Computed values

gaseous RhOBr2, name: dibromooxorhodium; G0W0@ωB97X-D3(BJ)//ωB97X-D3(BJ) (remark: not checked against measurements); binding energy of occupied level 19 (counted from the highest, with levels of like energy grouped) 16.4 eV; binding energy of occupied level 20 (counted from the highest, with levels of like energy grouped) 24.4 eV; binding energy of occupied level 21 (counted from the highest, with levels of like energy grouped) 29.7 eV; binding energy of occupied level 22 (counted from the highest, with levels of like energy grouped) 30.7 eV
gaseous MoCp2(NH2), name: amidobis(cyclopentadienyl)molybdenum; G0W0@ωB97X-D3(BJ)//ωB97X-D3(BJ) (remark: not checked against measurements); binding energy of occupied level 19 (counted from the highest, with levels of like energy grouped) 22.5 eV; binding energy of occupied level 20 (counted from the highest, with levels of like energy grouped) 24.4 eV; binding energy of occupied level 21 (counted from the highest, with levels of like energy grouped) 26.8 eV
gaseous IrCl2Br, name: bromodichloroiridium; G0W0@ωB97X-D3(BJ)//ωB97X-D3(BJ) (remark: not checked against measurements); binding energy of occupied level 19 (counted from the highest, with levels of like energy grouped) 15.3 eV; binding energy of occupied level 20 (counted from the highest, with levels of like energy grouped) 15.8 eV; binding energy of occupied level 21 (counted from the highest, with levels of like energy grouped) 24.5 eV; binding energy of occupied level 22 (counted from the highest, with levels of like energy grouped) 25.2 eV; binding energy of occupied level 23 (counted from the highest, with levels of like energy grouped) 25.8 eV
gaseous LaCl2(NiPr2), name: dichloro(diisopropylamido)lanthanum; G0W0@ωB97X-D3(BJ)//ωB97X-D3(BJ) (remark: not checked against measurements); binding energy of occupied level 19 (counted from the highest, with levels of like energy grouped) 23.0 eV; binding energy of occupied level 20 (counted from the highest, with levels of like energy grouped) 23.3 eV; binding energy of occupied level 21 (counted from the highest, with levels of like energy grouped) 25.4 eV; binding energy of occupied level 22 (counted from the highest, with levels of like energy grouped) 25.8 eV; binding energy of occupied level 23 (counted from the highest, with levels of like energy grouped) 26.3 eV; binding energy of occupied level 24 (counted from the highest, with levels of like energy grouped) 26.5 eV
gaseous TaCl4(OtBu), name: (tert-butoxo)tetrachlorotantalum; G0W0@ωB97X-D3(BJ)//ωB97X-D3(BJ) (remark: not checked against measurements); binding energy of occupied level 19 (counted from the highest, with levels of like energy grouped) 19.8 eV; binding energy of occupied level 20 (counted from the highest, with levels of like energy grouped) 23.3 eV; binding energy of occupied level 21 (counted from the highest, with levels of like energy grouped) 24.3 eV; binding energy of occupied level 22 (counted from the highest, with levels of like energy grouped) 25.4 eV; binding energy of occupied level 23 (counted from the highest, with levels of like energy grouped) 25.6 eV; binding energy of occupied level 24 (counted from the highest, with levels of like energy grouped) 31.6 eV
gaseous SiF2(SMe), name: difluoro(methanethiolato)silicon; G0W0@ωB97X-D3(BJ)//ωB97X-D3(BJ) (remark: not checked against measurements); binding energy of occupied level 19 (counted from the highest, with levels of like energy grouped) 24.9 eV; binding energy of occupied level 20 (counted from the highest, with levels of like energy grouped) 37.5 eV
gaseous Fe(O2CH)2, name: bis(formato)iron; G0W0@ωB97X-D3(BJ)//ωB97X-D3(BJ) (remark: not checked against measurements); binding energy of occupied level 19 (counted from the highest, with levels of like energy grouped) 20.8 eV; binding energy of occupied level 20 (counted from the highest, with levels of like energy grouped) 30.9 eV; binding energy of occupied level 21 (counted from the highest, with levels of like energy grouped) 34.0 eV
gaseous RhCp(CO)(PF3), name: carbonyl(cyclopentadienyl)(trifluorophosphine)rhodium; G0W0@ωB97X-D3(BJ)//ωB97X-D3(BJ) (remark: not checked against measurements); binding energy of occupied level 19 (counted from the highest, with levels of like energy grouped) 18.3 eV; binding energy of occupied level 20 (counted from the highest, with levels of like energy grouped) 18.7 eV; binding energy of occupied level 21 (counted from the highest, with levels of like energy grouped) 18.8 eV; binding energy of occupied level 22 (counted from the highest, with levels of like energy grouped) 18.8 eV; binding energy of occupied level 23 (counted from the highest, with levels of like energy grouped) 18.9 eV; binding energy of occupied level 24 (counted from the highest, with levels of like energy grouped) 22.3 eV
gaseous IrCp2, name: bis(cyclopentadienyl)iridium; G0W0@ωB97X-D3(BJ)//ωB97X-D3(BJ) (remark: not checked against measurements); binding energy of occupied level 19 (counted from the highest, with levels of like energy grouped) 17.9 eV; binding energy of occupied level 20 (counted from the highest, with levels of like energy grouped) 22.4 eV; binding energy of occupied level 21 (counted from the highest, with levels of like energy grouped) 26.9 eV
gaseous SnMe(NMe2)2, name: bis(dimethylamido)(methyl)tin; G0W0@ωB97X-D3(BJ)//ωB97X-D3(BJ) (remark: not checked against measurements); binding energy of occupied level 19 (counted from the highest, with levels of like energy grouped) 22.0 eV; binding energy of occupied level 20 (counted from the highest, with levels of like energy grouped) 22.6 eV; binding energy of occupied level 21 (counted from the highest, with levels of like energy grouped) 27.0 eV
gaseous Ir(NMe2)2, name: bis(dimethylamido)iridium; G0W0@ωB97X-D3(BJ)//ωB97X-D3(BJ) (remark: not checked against measurements); binding energy of occupied level 19 (counted from the highest, with levels of like energy grouped) 22.8 eV; binding energy of occupied level 20 (counted from the highest, with levels of like energy grouped) 27.4 eV
gaseous WF6(thf), name: hexafluoro(tetrahydrofuran)tungsten; G0W0@ωB97X-D3(BJ)//ωB97X-D3(BJ) (remark: not checked against measurements); binding energy of occupied level 19 (counted from the highest, with levels of like energy grouped) 17.8 eV; binding energy of occupied level 20 (counted from the highest, with levels of like energy grouped) 18.1 eV; binding energy of occupied level 21 (counted from the highest, with levels of like energy grouped) 18.3 eV; binding energy of occupied level 22 (counted from the highest, with levels of like energy grouped) 18.8 eV; binding energy of occupied level 23 (counted from the highest, with levels of like energy grouped) 20.9 eV; binding energy of occupied level 24 (counted from the highest, with levels of like energy grouped) 20.9 eV
gaseous Mo(EtCp)(CO)2(NO), name: dicarbonyl(ethylcyclopentadienyl)(nitrosyl)molybdenum; G0W0@ωB97X-D3(BJ)//ωB97X-D3(BJ) (remark: not checked against measurements); binding energy of occupied level 19 (counted from the highest, with levels of like energy grouped) 20.8 eV; binding energy of occupied level 20 (counted from the highest, with levels of like energy grouped) 20.9 eV; binding energy of occupied level 21 (counted from the highest, with levels of like energy grouped) 22.9 eV; binding energy of occupied level 22 (counted from the highest, with levels of like energy grouped) 25.1 eV; binding energy of occupied level 23 (counted from the highest, with levels of like energy grouped) 27.5 eV; binding energy of occupied level 24 (counted from the highest, with levels of like energy grouped) 34.1 eV
gaseous Ru(CO)4(PMe3), name: tetracarbonyl(trimethylphosphine)ruthenium; G0W0@ωB97X-D3(BJ)//ωB97X-D3(BJ) (remark: not checked against measurements); binding energy of occupied level 19 (counted from the highest, with levels of like energy grouped) 34.0 eV